With MACE-MPA-0 (machine-learned potential), we obtain for MnCoP (P-62m) an elastic stiffness c44 of 113.2 GPa.

With DFT-PBE, we obtain for BaSnO<sub>3</sub> (Pm-3m, no. 221) (on the lattice of BaPbO3) (remark: doubtful) a DOS within ~0.2 eV of E<sub>F</sub> of 0.020 states/eV per atom.

Calculations on L12 Ni<sub>3</sub>Ge with MACE-MPA-0 (machine-learned potential) yield a bulk elastic modulus of 189 GPa.

With DFT-PBEsol, we obtain for In<sub>2</sub>GaAlAs<sub>4</sub> (P3m1, no. 156) a mean atomic volume of 26 Å³/atom.

With DFT (r2SCAN), we obtain for SrCoSi<sub>2</sub>O<sub>6</sub> (C2/c, no. 15) a largest single-site spin moment (m<sub>max</sub>) of 2.710 μB.

With DFT-PBE, we obtain for HgAlGaS<sub>4</sub> (P2, no. 3) (+3% shear strain between [010] and [100]) a theoretical bandgap energy of 2.0 eV.

Calculations on In<sub>2</sub>GaAlO<sub>6</sub> (R3, no. 146) with PBE+D3 yield an effective mass of electrons of 0.21 m_0.

With PBE+D3(BJ), we obtain for WMo2ReS8 (P3m1) (-2% biaxial strain in the (0001) plane) a magnetization M of 0.0 Bohr magnetons per atom.

With DFT-PBEsol, we obtain for GaAlPAs (Pmm2, no. 25) (-0.5% biaxial strain in the (001) plane) a mean atomic volume of 21 Å³/atom.

Calculations on ordered Ge<sub>0.5</sub>Si<sub>0.5</sub>O<sub>2</sub> (Cmmm, no. 65) with DFT (LDA) yield an average electronic part of the relative permittivity of 3.903 and a zero-frequency electronic refractive index (directional average) of 1.976.

Calculations on Zr<sub>5</sub>C<sub>2</sub>N<sub>3</sub> (R-3m, no. 166) (+3% biaxial strain in the (0001) plane) with DFT (r2SCAN) yield an a of 3.381 Å, a c lattice constant of 39.48 Å, a ρ of 6.657 g/cc, an average nearest-neighbor distance of 2.339 Å, a shortest C nearest-neighbour distance of 2.341 Å and a largest C–ligand distance in the first coordination shell of 2.349 Å.

With HSEsol, we obtain for a free-standing 2D crystal of WS<sub>2</sub> a theoretical bandgap energy of 2.4 eV.

Calculations on Ag<sub>2</sub>S (Pn-3m, no. 224) with HSE06@PBE yield a theoretical bandgap energy of 2.8 eV. In experiments on Ag2S (P21/c), the band gap is 1.1 eV (approximate).

With PET-MAD-S 1.6 (machine-learned potential), we obtain for B2NP (R3m) a softest optical mode frequency at q = 0 (negative if unstable) of 309.2 cm^-1.

Calculations on Al4AsPN2 (P-42m) with DFT-PBEsol yield a DOS within ~0.2 eV of E<sub>F</sub> of 0.163 states/eV per atom, a modulus of rigidity (Hill average) of 47.35 GPa, a VRH Young's modulus of 125.4 GPa, an elastic stiffness c11 of 183.6 GPa, an elastic stiffness c12 of 74.21 GPa and an elastic stiffness c13 of 99.48 GPa.

Calculations on In<sub>4</sub>TeSe<sub>2</sub>S (Fmm2, no. 42) (-1% biaxial strain in the (001) plane) with PET-OMAD-S (machine-learned potential) yield a mean atomic volume of 27 Å³/atom.